First-principles data

At the GGA-PBEsol level, Na2TeBr4I2 (I4/m) (remark: without LO-TO splitting) shows a top optical phonon of 170 cm⁻¹.

At the PET-OMat-S (machine-learned potential) level, Ti2ZrNi4Sb4 (I-42m) (+3% shear strain between [100] and [001]) (remark: without LO-TO splitting) shows a top optical phonon of 263 cm⁻¹.

At the r²SCAN level, Zr2Co2Sn (Cmmm) (remark: without LO-TO splitting) shows a top optical phonon of 233 cm⁻¹.

At the GGA-PBEsol level, CsSnFBr2 (P21/m) (at 3 GPa) (remark: without LO-TO splitting) shows a top optical phonon of 426 cm⁻¹.

According to HSE, YCu2Ga2 (I4/mmm) (remark: without LO-TO splitting) has a top optical phonon of 233 cm⁻¹.

At the vdW-DF3-opt1 level, SnGe (P-3m1) (at 4 GPa) (remark: without LO-TO splitting) shows a top optical phonon of 251 cm⁻¹.

At the MACE-MPA-0 (machine-learned potential) level, Pd2GeSi (Fm-3m) (remark: without LO-TO splitting) shows a top optical phonon of 169 cm⁻¹.

At the PET-OMat-S (machine-learned potential) level, W2GaC (P63/mmc) (remark: without LO-TO splitting) shows a top optical phonon of 596 cm⁻¹.

According to GGA-PBEsol, InAl2N3 (P3m1) (+1.5% biaxial strain in the (10-10) plane) (remark: without LO-TO splitting) has a top optical phonon of 795 cm⁻¹.

According to GGA-PBEsol, Be2SeTe (I-42d) (+2.25% biaxial strain in the (100) plane) (remark: without LO-TO splitting) has a top optical phonon of 558 cm⁻¹.

According to PET-MAD-S 1.6 (machine-learned potential), Mg2Ag6B (Fm-3m) (remark: without LO-TO splitting) has a top optical phonon of 479 cm⁻¹.

At the GGA-PBEsol level, HgMg3Se3Te (P3m1) (+1.2% biaxial strain in the (11-20) plane) (remark: without LO-TO splitting) shows a top optical phonon of 283 cm⁻¹.

According to HSE12s, Mn3SnGe2 (P6/mmm) (remark: doubtful: it relaxed to a cell whose proportions differ from the given one's by over 8%; without LO-TO splitting) has a top optical phonon of 263 cm⁻¹.

According to optB88-vdW, CsH2I (Pmmn) (remark: without LO-TO splitting) has a top optical phonon of 4260 cm⁻¹.

According to HSE, K2NiF4-type C2S (-1% biaxial strain in the (100) plane) (remark: without LO-TO splitting) has a top optical phonon of 779 cm⁻¹.

At the r²SCAN level, Fe3Ga (Immm) (-1% uniaxial strain along [010]) (remark: without LO-TO splitting) shows a top optical phonon of 294 cm⁻¹.

According to MACE-MPA-0 (machine-learned potential), Ti4AuAsO2 (P-6m2) (remark: doubtful: it relaxed to a cell whose proportions differ from the given one's by over 8%; without LO-TO splitting) has a top optical phonon of 308 cm⁻¹.

At the r²SCAN level, NaLiCdO2 (C2/m) (+1.5% biaxial strain in the (001) plane) (remark: without LO-TO splitting) shows a top optical phonon of 554 cm⁻¹.

According to PET-OMat-S (machine-learned potential), TiCr2 (Fd-3m) (+2.25% shear strain between [001] and [110]) (remark: without LO-TO splitting) has a top optical phonon of 414 cm⁻¹.

At the GGA-PBEsol level, Ti2InN (R-3m) (remark: without LO-TO splitting) shows a top optical phonon of 601 cm⁻¹.

According to optPBE-vdW, MgScPtZn (F-43m) (remark: without LO-TO splitting) has a top optical phonon of 258 cm⁻¹.

According to r²SCAN, Co4Al3Sn (P4/mmm) (remark: without LO-TO splitting) has a top optical phonon of 418 cm⁻¹.

At the MACE-MPA-0 (machine-learned potential) level, AgGaGe5 (P4/mmm) (remark: without LO-TO splitting) shows a top optical phonon of 134 cm⁻¹.

At the r²SCAN level, BaPb2F6 (Immm) (remark: without LO-TO splitting) shows a top optical phonon of 315 cm⁻¹.